1. Sr2CoPt3Si4 (P-4m2): DFT (r2SCAN) mean atomic volume 18 Å3/atom
2. tetragonal scheelite BiVO4, +1.6% biaxial strain in (001), no Poisson relaxation: SevenNet-l3i5 (machine-learned potential) ΔE vs. the undeformed cell 5.962 meV per atom, average in-plane normal stress (+ tensile, − compressive) 4.359 GPa
3. GaSbSe (Cm), at 1 GPa: r²SCAN+rVV10 electron band mass 0.55 mₑ
4. K2CdZnF6 (#225): PET-MAD-S 1.6 (machine-learned potential) formation energy -2.8 eV/atom
5. MnPd2Al4 (#166), ferromagnetic (10-11) sheets with alternating magnetization: DFT-PBEsol mean atomic volume 15 Å3/atom
6. Fe4CoGa5 (#123): PBEsol+DMFT maximum long-time d-shell magnetic moment in the paramagnetic phase 0.719 Bohr magnetons, highest instantaneous on-site magnetic moment of the d electrons 1.818 Bohr magnetons, quasi-particle mass in units of the bare band mass 1.807
7. Ti5Ni3 (P4/mmm), +2.4% biaxial strain in the (001) plane: DFT (r2SCAN) DOS within ~0.2 eV of E_F 0.985 states/eV per atom, ΔE vs. the undeformed cell 6.090 meV per atom, average in-plane normal stress (+ tensile, − compressive) 2.994 GPa
8. MnCoC2 (#6): PET-OMat-S (machine-learned potential) mean atomic volume 8 Å3/atom